r²SCAN ΔSCF on r²SCAN+rVV10 geometries gives an O atom (bonded to C, and to Cu of the surface) of intact adsorbed benzaldehyde on Cu(111) (clean surface) (adsorbate coverage of 1.14 per nm²) (remark: not checked against measurements) a core-level O 1s binding-energy shift (relative to O bonded to C in gaseous benzaldehyde, after adding the adsorbate-free surface's work function) of -2.26 eV, an initial-state part of the O 1s shift (relative to O bonded to C in gaseous benzaldehyde, after adding the adsorbate-free surface's work function) of 0.96 eV and a final-state (screening) part of the O 1s shift (relative to O bonded to C in gaseous benzaldehyde, after adding the adsorbate-free surface's work function) of -3.22 eV.

PBEsol ΔSCF on r²SCAN geometries predicts that Cl_O in cubic yttrium sesquioxide (charge +1, atom: O with 4 Y at 2.14 to 2.36 Å, 4.7 Å from the defect) (remark: such values missed their lab check) has a change in oxygen 1s binding energy from its perfect-crystal value of 0.53 eV.

PBEsol ΔSCF on HSE06 geometries gives an O atom (bonded to 2 Si at 1.57 to 1.75 Å with an angle of 136°; 2.3 Å from the defect's centre; 3.1 Å into the amorphous SiO2 from the interface) at interstitial H (charge -1; 4.5 Å into the amorphous SiO2 from the interface) in a stack of SiO2/Si0.5Ge0.5(001) stack with the Si0.5Ge0.5 coherently strained to silicon (remark: atoms' shifts narrowly missed their lab check; one small model of the interface; the alloy is an ordered stand-in) an O 1s binding energy shift relative to the average inside the defect-free amorphous SiO2 of -2.54 eV, an initial-state O 1s CLS vs. the mean line of the defect-free a-SiO2 interior of -2.20 eV and a final-state relaxation component of the oxygen 1s photoemission shift from the average line inside the amorphous SiO2 before the defect is introduced of -0.34 eV.

HSE06 ΔSCF gives an O atom (bonded to 2 Si at 1.63 to 1.64 Å with an angle of 138°; 3.4 Å from the defect's centre; 0.1 Å into the Si from the interface) at a Si dangling bond (backed by three Si, a centre of the Pb family) (charge -1; 1.1 Å into the Si from the interface) in a stack of SiO2 on Si(001) (model 4) (remark: atoms' shifts narrowly missed their lab check; one small model of the interface) an O 1s BE shift vs. the same atom without the defect of -0.80 eV.

LAK ΔSCF on r²SCAN geometries predicts that an O atom (neighbours In at 2.09 Å (which has 5 O), In at 2.11 Å (5 O), Ga at 2.14 Å (5 O), In at 2.19 Å (6 O); 3.52 Å from the defect) at interstitial H (charge -1; as H on metal; nearest metals In at 1.9 Å, In at 2.0 Å, Zn at 2.5 Å, Ga at 2.7 Å and Zn at 3.1 Å) in amorphous phase of In-Ga-Zn-O with 2:2:1 cation stoichiometry (remark: not checked against measurements; a learned potential made the glass; usually not the lowest form at this charge; includes a lasting rearrangement of the glass; without the cell's charged background, about 0.2 eV higher per unit of positive charge) has a ΔEB(O 1s) with respect to the pristine-film O average of 0.04 eV.

HSE06 ΔSCF on r²SCAN geometries gives an O atom (of a hydroxyl; neighbours Zn at 1.97 Å (which has 4 O), Zn at 2.06 Å (4 O), Zn at 2.46 Å (5 O); H at 1.024 Å; 1.02 Å from the defect) at interstitial H (charge +1; as a hydroxyl; nearest metals Zn at 2.2 Å, Zn at 2.3 Å, In at 2.4 Å, Zn at 2.8 Å and In at 2.9 Å) in a-In-Zn-O (cation ratio In:Zn = 1:1) (remark: a learned potential made the glass; without the cell's charged background, about 0.2 eV higher per unit of positive charge) a ΔEB(O 1s) with respect to the pristine-film O average of 0.64 eV.

HSE06 ΔSCF gives an O atom (bonded to 2 Si at 1.64 Å with an angle of 154°; 2.6 Å from the defect's centre; 3.5 Å into the amorphous Si4O5N2 from the interface) at an O vacancy (charge 0; 4.8 Å into the amorphous Si4O5N2 from the interface) in a stack of Si4O5N2 layer on the (001) surface of silicon (remark: atoms' shifts narrowly missed their lab check; one small model of the interface) an O 1s BE shift vs. the same atom without the defect of -0.27 eV.

PBEsol ΔSCF on r²SCAN+rVV10 geometries predicts that an O atom (bonded to H and Si, and to Ru of the surface) of intact adsorbed SiMe3(OH) on bare RuAl(110) (coverage 1.00 per nm²) (remark: not checked against measurements) has a core-level O 1s binding-energy shift (relative to O bonded to H and Si in gaseous SiMe3(OH), after adding the adsorbate-free surface's work function) of -0.68 eV.

PBEsol ΔSCF on HSE06 geometries predicts that an O atom (bonded to 3 Zr at 2.05 to 2.17 Å; 2.3 Å from the defect's centre; 0.8 Å into the amorphous ZrO2 from the interface) at interstitial H (charge -1; 0.1 Å into the amorphous Al2O3 from the interface) in a stack of a-ZrO2/a-Al2O3 stack (remark: atoms' shifts narrowly missed their lab check; one small model of the interface) has an O 1s BE shift vs. the same atom without the defect of -0.09 eV, an O 1s initial-state shift referenced to the same atom without the defect of -0.14 eV and a final-state relaxation contribution to the O 1s BE shift vs. the same atom with no defect of 0.05 eV.

LAK ΔSCF on r²SCAN geometries predicts that an O atom (neighbours Ga at 1.79 Å (which has 4 O), In at 2.09 Å (5 O), In at 2.13 Å (5 O); 2.31 Å from the defect) at an O vacancy holding one H (charge +1; as H on metal; the missing O was bonded to 2 In, 1 Ga and 1 Zn; nearest metals Zn at 1.9 Å, In at 2.2 Å, Ga at 2.4 Å, In at 2.6 Å and Zn at 3.1 Å) in amorphous phase of In-Ga-Zn-O with 2:1:2 cation stoichiometry (remark: not checked against measurements; a learned potential made the glass; without the cell's charged background, about 0.2 eV higher per unit of positive charge) has a ΔEB(O 1s) with respect to the pristine-film O average of 0.36 eV.

HSE06 ΔSCF on r²SCAN geometries gives an O atom (of a hydroxyl; neighbours Zn at 2.14 Å (which has 5 O), In at 2.18 Å (6 O), In at 2.37 Å (6 O); H at 0.967 Å; 0.97 Å from the defect) at interstitial H (charge +1; as a hydroxyl; nearest metals Zn at 2.5 Å, Zn at 2.6 Å, In at 2.7 Å, In at 2.8 Å and Ga at 2.9 Å) in amorphous phase of In-Ga-Zn-O with 1:1:2 cation stoichiometry (remark: a learned potential made the glass; includes a lasting rearrangement of the glass; without the cell's charged background, about 0.2 eV higher per unit of positive charge) a ΔEB(O 1s) with respect to the pristine-film O average of 1.56 eV.

LAK ΔSCF on r²SCAN geometries gives an O atom (of a hydroxyl; neighbours In at 2.16 Å (which has 6 O), In at 2.17 Å (6 O), Zn at 2.25 Å (5 O); H at 0.981 Å; 0.98 Å from the defect) at interstitial H (charge -1; as a hydroxyl; nearest metals Zn at 2.2 Å, In at 2.5 Å, In at 2.7 Å, Ga at 3.3 Å and Ga at 3.3 Å) in amorphous phase of In-Ga-Zn-O with 3:1:2 cation stoichiometry (remark: a learned potential made the glass; the structure isn't a minimum in HSE06; it may ionize in a larger cell; metals trap two of the electrons, and in HSE06 such forms are almost never as stable as charge +1; includes a lasting rearrangement of the glass; without the cell's charged background, about 0.2 eV higher per unit of positive charge) a ΔEB(O 1s) with respect to the pristine-film O average of 1.77 eV.